{"formula": "Au2AgZn", "sg": "Pm", "xc": "HSE06 hybrid DFT", "density of states within about 0.2 eV of the Fermi energy [states/eV per atom]": 0.240}
{"formula": "CaPt3Cu2", "sg": "P6/mmm", "case": "constrained to the BaPt3Cu2 lattice", "xc": "HSE06 hybrid DFT", "remark": "doubtful", "density of states within about 0.2 eV of the Fermi energy [states/eV per atom]": 0.268}
{"formula": "Ga5N4Sb", "sg": "Imm2", "xc": "r2SCAN meta-GGA", "density of states within about 0.2 eV of the Fermi energy [states/eV per atom]": 0.102}
{"formula": "Sc4PdAg3", "sg": "P4/mmm", "xc": "vdW-DF3-opt1", "density of states within about 0.2 eV of the Fermi energy [states/eV per atom]": 0.834}
{"formula": "NbMo2Se2Te4", "sg": "P3m1", "xc": "r2SCAN meta-GGA", "density of states within about 0.2 eV of the Fermi energy [states/eV per atom]": 0.497}
{"formula": "ordered Ba0.5Sr0.5Ni2", "sg": "Immm", "xc": "r²SCAN+rVV10", "remark": "doubtful: the average over energy may be far from the value at the Fermi level itself, and can even change the other way", "density of states within about 0.2 eV of the Fermi energy [states/eV per atom]": 1.124}
{"formula": "ScZrTe", "sg": "P4/nmm", "xc": "HSE06 hybrid DFT", "density of states within about 0.2 eV of the Fermi energy [states/eV per atom]": 0.522}
{"formula": "VSe", "sg": "P-6m2", "xc": "r2SCAN meta-GGA", "density of states within about 0.2 eV of the Fermi energy [states/eV per atom]": 0.868, "average Fermi velocity [10⁵ m/s]": 3.025}
{"formula": "AgCuAl3", "sg": "I4mm", "xc": "optB88-vdW", "density of states within about 0.2 eV of the Fermi energy [states/eV per atom]": 0.342}
{"formula": "ZrCr2", "sg": "Fd-3m", "case": "constrained to the NbCr2 lattice", "xc": "DFT (PBEsol)", "density of states within about 0.2 eV of the Fermi energy [states/eV per atom]": 0.653, "maximum site-projected spin moment [μ_B]": 0.000}
{"formula": "Cu2SiO3", "sg": "Imm2", "xc": "MS2", "density of states within about 0.2 eV of the Fermi energy [states/eV per atom]": 0.300}
{"formula": "WGe2", "sg": "I4/mmm", "xc": "HSE06 hybrid DFT", "density of states within about 0.2 eV of the Fermi energy [states/eV per atom]": 0.101}